| formula | space group | case | theory | result |
|---|---|---|---|---|
| zinc-blende gallium monophosphide | F-43m, #216 | complex of Te substituting for P and Cd substituting for Ga, charge 0, atom: Te with 3 Ga at 2.60 Å and 1 Cd at 2.78 Å, part of the defect | r2SCAN | Te Bader charge q (ground state) -0.49 e |
| zinc-blende cadmium(II) telluride | - | complex of In substituting for Cd and Ag substituting for Cd, in the q = 0 charge state | r2SCAN | q$_{Bader}$(Te) for one atom 1.6 Å from the defect center -0.52 e; q$_{Bader}$(Te) averaged over 2 atoms 3.6 Å from the defect center -0.53 e; q$_{Bader}$(Te) averaged over 2 atoms 3.7 Å from the defect center -0.60 e; q$_{Bader}$(Cd) averaged over 4 atoms 4.0 Å from the defect center 0.59 e; q$_{Bader}$(Te) for one atom 4.8 Å from the defect center -0.53 e; q$_{Bader}$(Te) for one atom 4.9 Å from the defect center -0.60 e |